First-principles data

formula; symmetry; case; theory; remark; result
surface step MoCl5* + SiI3* → MoCl4* + SiClI3* on the silicon-terminated (110) face of Mo5Si3; -; -; harmonic transition-state theory on optB88-vdW//rev-vdW-DF2; "the same calculation in rev-vdW-DF2 missed its lab check on barriers; a bond is so stretched that an adsorbate may be little more than its pieces; the saddle has no imaginary mode on a rigid slab; further bonds break past the saddle"; log10 of the reverse rate constant in s⁻¹ at 300 °C, per site at unit coverages -3.6
amorphous ternary oxide containing indium and zinc in a mole ratio of 5 to 1; -; "O atom (bonded to 4 In; to 3 In without the defect; 3.23 Å from the defect) at interstitial H (charge -1; as a hydroxyl; nearest metals In at 2.6 Å, In at 3.0 Å, In at 3.0 Å, In at 3.3 Å and In at 3.3 Å)"; r²SCAN; "such values missed their lab check; a learned potential made the glass; the structure isn't a minimum in HSE06; it may ionize in a larger cell; metals trap two of the electrons, and in HSE06 such forms are almost never as stable as charge +1; includes a lasting rearrangement of the glass"; "¹⁷O NMR quadrupolar coupling parameter C_Q -3.22 MHz; electric field gradient asymmetry parameter 0.78"
HCOOH(a) → HCO(a) + OH(a) on oxygen-precovered molybdenum (110) at 10.7 O nm⁻²; -; surface cell area 1.12 nm²; r2SCAN+rVV10//rev-vdW-DF2; "the same calculation in rev-vdW-DF2 missed its lab check on clean surfaces' barriers; the layer has a lower arrangement that the search missed; the barrier may be far too high, as the path may not begin at the reactant's lowest pose; counts from the reactant's rearranged layer; the top may be too high, as its layer is in a higher form than the reactant's; any barrier to entering the layer is left out"; E_a,app (from the gas-phase reactant) -0.87 eV
aqueous-phase Si–N bond cleavage by H2O in the silicon nitride model cluster Si(NH2)3-NH2; -; in neat water with 6 additional explicit waters, associative route; ωB97M-V/C-PCM//B3LYP-D4; this method missed its lab check; "ΔG(separated reactants → reactant complex) at 25 °C 25.0 kJ mol⁻¹; Gibbs free energy of the first transition state (Si-O bond formation) relative to the separated reactants at 25 °C 86.9 kJ mol⁻¹; Gibbs free energy at 25 °C of adduct intermediate Int1 referenced to the infinitely separated reactants 4.9 kJ mol⁻¹; Gibbs free energy change from the separated reactants to the second intermediate, an adduct, at 25 °C 0.0 kJ mol⁻¹; free energy of the second transition state (Si–N bond breaking) relative to the isolated reactants at 25 °C 0.7 kJ mol⁻¹; ΔG of the product complex vs. separated reactants (25 °C) -57.8 kJ mol⁻¹"
otherwise hydrogen-covered 3C-SiC(001)-2×1; -; "band of the bend of SiH bonded to two C and Si (the lower in wavenumber of 2 such; one mode per cell) beside the reacting site before the step C2H2(g) → C2H2* (at the two atoms of one dimer (bare Si and bare Si)), cell area 1.5 nm²"; rev-vdW-DF2; less sure, as it couples to atoms that were held; harmonic frequency 616 cm^-1
diamond cubic Si; -; substitutional gallium next to substitutional gold, spin-polarized, total moment 1 μB at charge state +1 and 2 μB at charge state 0; r²SCAN; the spin is unsure; "mass-weighted structural difference ΔQ = (Σ m_i ΔR_i²)^½ between charge states +1 and 0 1.02 amu^½ Å; peak atomic displacement for the +1/0 charge-state pair 0.05 Å"
the reaction SiH2Cl2* → SiHCl2* + H* on Si-terminated tetragonal WSi2(112) precovered with 12.9 O per nm²; -; 1.24 nm² cell; r2SCAN+rVV10//rev-vdW-DF2; "the same calculation in rev-vdW-DF2 missed its lab check on clean surfaces' barriers; the surface itself rearranges; the barrier may be too high, as the path starts above the reactants' lowest state; the layer rearranges into a higher form than its reference, and a lower one may exist; may include a further rebuilding of the surface"; "activation energy from the adsorbed reactant 1.98 eV; activation barrier for the back reaction starting from separately adsorbed products 2.40 eV"
alpha-CaF2; -; hydrogen in an interstitial position next to hydrogen in an interstitial position, q = 0, point group D_3d; RPBE at r2SCAN's lattice; -; H–H bond length at the defect 0.729 Å
MgO; Fm-3m, No. 225; hafnium dopant on a magnesium site, q = +1, 1 unpaired spin, defect density 1e20 cm⁻³, without phonon-carrier scattering; r2SCAN + T-matrix and Boltzmann transport; "this method missed its lab check on dopants that give free carriers; the defect's scattering is probably a little low; leaves out scattering by the defect's spin or reorientation"; "⟨τ_ph-def⁻¹⟩ at 2 THz (IFC perturbation only) 1.5 ns⁻¹; ⟨τ_ph-def⁻¹⟩ at 3 THz (IFC perturbation only) 9.7 ns⁻¹; ⟨τ_ph-def⁻¹⟩ at 4 THz (IFC perturbation only) 37 ns⁻¹; ⟨τ_ph-def⁻¹⟩ at 6 THz (IFC perturbation only) 68 ns⁻¹; ⟨τ_ph-def⁻¹⟩ at 8 THz (IFC perturbation only) 75 ns⁻¹; ⟨τ_ph-def⁻¹⟩ at 12 THz (IFC perturbation only) 160 ns⁻¹"
polar Pca2₁ phase of HfO2 with 6.25 cat.% Si and 6.25 cat.% Ti; -; unstressed, a single quasi-random Hf28Si2Ti2O64 supercell, uniform P reversal in which polar and spacer layers trade places; r2SCAN+rVV10; "this method missed its lab check; the polar phase is strongly distorted; real films switch at far lower fields"; "forward intrinsic coercive field (maximum-slope estimate from the switching path) 7.0 MV/cm; intrinsic coercive field for backward switching, from the steepest slope of the energy path 6.1 MV/cm"
Ruddlesden-Popper Ba4Hf3O10; -; (001) film at -2% biaxial strain, space group Cmce; r2SCAN+rVV10; not checked against measurements; "effective CN of Hf atoms 6; max. Hf displacement from ideal site 0.02 Å; max. O displacement from ideal site 0.18 Å"
amorphous form of Ga2O3; -; "O atom (bonded to 3 Ga; 2.72 Å from the defect) at an O vacancy with one H 2.5 Å away (charge -1; as H on metal; the missing O was bonded to 3 Ga; the metals nearest to the vacant site are Ga at 1.1 Å, Ga at 1.6 Å, Ga at 2.5 Å, Ga at 3.1 Å and Ga at 3.4 Å)"; HSE06 on r2SCAN geometries; "such values missed their lab check; a learned potential made the glass; metals trap two of the electrons"; ¹⁷O NMR quadrupolar coupling parameter C_Q 6.71 MHz
gaseous CoH(CO)2; -; name: dicarbonylhydridocobalt; G0W0@ωB97X-D3(BJ)//ωB97X-D3(BJ); not checked against measurements; "ionisation energy of occupied level 13, counted from the highest, degenerate levels grouped 19.8 eV; ionisation energy of occupied level 14, counted from the highest, degenerate levels grouped 35.8 eV"
cubic Y2O3; Ia-3, No. 206; vacancy on the oxygen sublattice next to a germanium dopant on an yttrium site, charge 0, spin 1/2, on the Y site with 6 O at a mean 2.28 Å, about C1 symmetry, nucleus: Y with 5 O at 2.17 to 2.31 Å, 3.71 Å from the atom with the most spin; HSE; "this charge is never the stable one; the isotropic part lacks core polarization"; "⁸⁹Y isotropic hyperfine coupling constant -22.3 MHz; Y-89 axial HFCC b (A∥ = a_iso + 2b) -2.71 MHz"
one Mo adatom on strained Pt(111) (ε_xx = ε_yy = +3%); -; -; r2SCAN+rVV10; "this method missed its lab check on metal adatoms; the slab's magnetism may be an artefact"; adsorption energy relative to the free atom (negative = bound) -5.088 eV
Cu2O(111) (clean surface); -; "surface Cu atom (bonded to O, and to N of the adsorbate; 0.3 Å below the adsorbate-free surface's top heavy atom) beside intact adsorbed SiMe3(NMe2), areal coverage of 0.81 per square nanometer"; r2SCAN ΔSCF on r2SCAN+rVV10 geometries; "its lab check passed, but had no case like this; another termination may be more stable; the surface is metastable, as it has a lower form; less sure for a transition metal in a compound"; "E_B(Cu 2p3/2) − E_B(substrate Cu 2p3/2) 0.34 eV; initial-state contribution to the Cu 2p3/2 core-level shift relative to the substrate peak -0.20 eV; Cu 2p3/2 core-level shift from the substrate line (final-state part only) 0.54 eV"